Computed values

formula  case  functional  remark  result
CH2C(CH2)NH(ads) → CH2C(CH2)N(ads) + H(ads) on Si-terminated CoSi2(111)  -  optB88-vdW//rev-vdW-DF2  not checked against measurements  energy of reaction with all species adsorbed separately 0.11 eV
reaction tmm* → CH2C(CH)CH2* + H* on Al-terminated RuAl(100)  tmm: trimethylenemethane  r2SCAN+rVV10//rev-vdW-DF2  not checked against measurements  energy of reaction with all species adsorbed separately 0.96 eV
decomposition of surface-bound CH2NCH to surface-bound CH2N and CH on silicon-terminated tetragonal WSi2(112)  -  rev-vdW-DF2  not checked against measurements; the surface itself rearranges  energy of reaction with all species adsorbed separately -0.66 eV
the reaction Al(CH3)F2* → Al(CH3)F* + F* on Al/Ni-terminated NiAl(110)  -  rev-vdW-DF2  this method puts whole depositions too far uphill  energy of reaction with all species adsorbed separately 0.71 eV
methylated amorphous SiO2 as a model for SiOCH, with 2.8 Si–CH3 nm⁻² and 1.4 OH nm⁻²  reaction RuCpEt(CO)2 → Ru(C5H5)Et(CO)* + CO (RuCpEt(CO)2 = dicarbonyl(cyclopentadienyl)(ethyl)ruthenium) at a full inhibitor layer of bis(dimethylamino)dimethylsilane (bound by SiMe2(NMe2)2 + H* → SiC4H12N* + C2H7N; 0.7 per nm²), 1.45 nm² surface unit cell  r2SCAN+rVV10  not checked against measurements; one patch of a glass that a learned potential made; the slab may have a lower form  energy change of reaction from isolated reactants to adsorbed products 2.01 eV; overall reaction energy, separated reactants to separated products 1.97 eV
surface reaction CH3OH(ads) + Cl(ads) → CH3O(ads) + HCl(ads) on Rh(111) bearing 6.0 preadsorbed Cl per nm²  1.01 nm² surface supercell  rev-vdW-DF2  not checked against measurements  energy of reaction with all species adsorbed separately 1.11 eV
the reaction H2O* → OH* + H* on Ru(0001) precovered with 1.9 (EtCp) per nm²  1.59 nm² cell  optB88-vdW//rev-vdW-DF2  not checked against measurements  energy of reaction with all species adsorbed separately -0.54 eV
the reaction Ti(CH3)(NH)Cl3* → Ti(CH3)Cl3* + NH* on N/Ti-terminated TiN(100)  -  r2SCAN+rVV10//rev-vdW-DF2  this method puts whole depositions too far uphill  energy of reaction with all species adsorbed separately 0.51 eV
dissociation of adsorbed CH3OH into adsorbed CH2OH and H on F-precovered Mo(110) (7.1 F atoms per nm²)  1.12 nm² surface supercell  RPBE//rev-vdW-DF2  not checked against measurements; the layer rearranges into a higher form than its reference, and a lower one may exist  energy of reaction with all species adsorbed separately 0.46 eV
amorphous Si2N2O surface terminated with 1.7 NH2, 3.4 OH and 3.4 NH groups per nm²  reaction GeH4 → GeH3* + H* (with the H going to the surface's N or O, opening one of the surface's Si-N bonds), 1.18 nm² surface unit cell  HSE06-D3(BJ)//r2SCAN+rVV10  not checked against measurements; its edge-sharing tetrahedra may be unusually reactive; one patch of a glass that a learned potential made; the slab has a lower form  energy change of reaction from isolated reactants to adsorbed products -0.26 eV
otherwise H-saturated Si(001)(2×1)  reaction SiH2CH3* + H* → SiH2* + CH4(g) (elimination from an adsorbed fragment; the group's CH3 leaves with the other site's H) at the two atoms of one dimer (Ge-SiH2CH3 and Ge-H), surface cell area 2.36 nm²  r2SCAN+rVV10  not checked against measurements; the path's product lies well above the lowest  reaction energy including product desorption 1.83 eV; reaction energy with products still adsorbed 1.72 eV; desorption energy of the volatile product 0.11 eV
the reaction TaCl3* → TaCl2* + Cl* on Al-terminated Al3Ta(110)  -  r2SCAN+rVV10//rev-vdW-DF2  this method puts whole depositions too far uphill  energy of reaction with all species adsorbed separately 0.09 eV
CH3C(CH)NCCHN* dissociation into CH3C(CH)NC* and HCN* on the Co/Si-terminated CoSi(100) surface  -  RPBE//rev-vdW-DF2  not checked against measurements  energy of reaction with all species adsorbed separately -0.03 eV
reaction Ti(N(CH3)2)* + H* → Ti* + HN(CH3)2* on Si-terminated TiSi(210) (axes b < c < a)  -  r2SCAN+rVV10//rev-vdW-DF2  this method puts whole depositions too far uphill  energy of reaction with all species adsorbed separately 0.51 eV
HCN(a) → CN(a) + H(a) on RhAl(110)-Al/Rh  -  r2SCAN+rVV10//rev-vdW-DF2  not checked against measurements  energy of reaction with all species adsorbed separately -0.21 eV
CH2NH2* → CH2* + NH2* on the Si-terminated ZrSi2(021) surface (c < a < b)  -  r2SCAN+rVV10//rev-vdW-DF2  not checked against measurements  energy of reaction with all species adsorbed separately -0.95 eV
SiH2F2* → SiHF2* + H* on Ir(211)  -  r2SCAN+rVV10//rev-vdW-DF2  not checked against measurements  energy of reaction with all species adsorbed separately -2.12 eV
the reaction HCN* → CN* + H* on Si-terminated TaSi2(10-12)  -  rev-vdW-DF2  not checked against measurements; the surface itself rearranges  energy of reaction with all species adsorbed separately 0.40 eV
Cu(111) with 1.1×10¹⁴ F/cm² on its terrace  etch step *Cu + *F → CuF(g) (the Cu is an adatom, and takes F from the terrace), surface unit cell of 0.88 nm²  r2SCAN+rVV10  not checked against measurements  net reaction energy after product desorption 2.88 eV; ΔE_rxn (to adsorbed products) -0.02 eV; energy to desorb the gaseous product 2.90 eV
otherwise clean InP(001)-2×4 with mixed dimers  reaction CH3* + H* → CH4(g) (recombinative desorption) at the two atoms of one dimer (In-CH3 and P-H), 2.77 nm² cell  RPBE//r2SCAN+rVV10  not checked against measurements  reaction energy including product desorption -0.41 eV; reaction energy with products still adsorbed -0.36 eV; desorption energy of the volatile product -0.06 eV
reaction SiC* → C* + Si* on Si-terminated C54-TiSi2(111)  -  r2SCAN+rVV10//rev-vdW-DF2  not checked against measurements; the surface itself rearranges  energy of reaction with all species adsorbed separately 0.58 eV
SiCl3CH3* → CH3* + SiCl3* reaction on silicon-terminated MnP-type RhSi(011) (axes b < a < c)  -  RPBE//rev-vdW-DF2  not checked against measurements  energy of reaction with all species adsorbed separately -0.46 eV
the reaction CHC* → C2* + H* on N-terminated ε-TaN(10-11)  -  optB88-vdW//rev-vdW-DF2  not checked against measurements  energy of reaction with all species adsorbed separately -0.46 eV
the reaction Mo(NH3)F6* → Mo(NH2)F6* + H* on Mo/N-terminated β-Mo2N(001)  -  optB88-vdW//rev-vdW-DF2  this method puts whole depositions too far uphill  energy of reaction with all species adsorbed separately 0.28 eV
conversion of surface-bound AlH(N(CH3)2) to surface-bound Al(N(CH3)2) plus one H adatom on the aluminum/scandium-terminated (111) face of Al3Sc  -  optB88-vdW//rev-vdW-DF2  this method puts whole depositions too far uphill  energy of reaction with all species adsorbed separately 0.15 eV
amorphous sp²-BN  reaction B-N + H2 → B-H + H-N of one molecule with one B-N bond, scission of a representative 1.44 Å bond, with 3 N around the attacked boron and 3 B around the leaving nitrogen, whose other bonds lie 110° and 119° from it  r2SCAN on r2SCAN+rVV10 geometries  the same calculation in r2SCAN+rVV10 missed its lab check on reaction energies; the glass is a bond-switching model  reaction energy ΔE referenced to the isolated molecule and the bare glass, negative if favorable 0.55 eV
*SiBr2I2 → *SiBr2I + *I on t-MoSi2(112) (tetragonal phase, Si-terminated)  -  r2SCAN+rVV10//rev-vdW-DF2  not checked against measurements; an adsorbate has partly split  energy of reaction with all species adsorbed separately -0.76 eV
OH-terminated amorphous Ta2O5 (4.7 OH nm⁻²)  reaction [C6H6N]* + MoO2Cl2 → Cl* + [C6H6N]MoO2Cl at a full inhibitor layer of aniline (bound by aniline + OH* → C6H6N* + H2O; 3.9 per nm²), less one molecule per cell,, 1.27 nm² surface unit cell  r2SCAN+rVV10  not checked against measurements; in the adsorbed product the ligand only bridges to the surface; one patch of a glass that a learned potential made; the slab has a lower form  energy change of reaction from isolated reactants to adsorbed products -0.54 eV
reaction CH3CH* + O* → CH2CH* + OH* on the Ni(111) surface  -  r2SCAN+rVV10//rev-vdW-DF2  not checked against measurements  energy of reaction with all species adsorbed separately -0.09 eV
Cu2O(100) model of the Cu native oxide, with 5.6 bridging OH sites per nm²  reaction O-H* + Ru(EtCp)2 → O-Ru(EtCp)* + EtCpH (Ru(EtCp)2 = bis(ethylcyclopentadienyl)ruthenium), 1.43 nm² surface unit cell  rev-vdW-DF2//r2SCAN+rVV10  not checked against measurements  energy change of reaction from isolated reactants to adsorbed products 0.58 eV; overall reaction energy, separated reactants to separated products 1.54 eV; net reaction energy with reactants and products at infinite separation and the surface annealed 1.34 eV; ΔE_des (gaseous product) 0.95 eV
Co(CH2CHCH2)(CO)3 + H → Co(CO)3 + CH3CHCH2 reaction with all species adsorbed on Al/Co-terminated CoAl(110)  -  rev-vdW-DF2  this method puts whole depositions too far uphill  energy of reaction with all species adsorbed separately -2.85 eV
Si(110) at 1 ML H coverage (one H on every top-layer Si)  reaction B2H6 → B2H5* + H* (opening one of the surface's Si-Si bonds), 1.25 nm² surface unit cell  rev-vdW-DF2//r2SCAN+rVV10  not checked against measurements  energy change of reaction from isolated reactants to adsorbed products 0.53 eV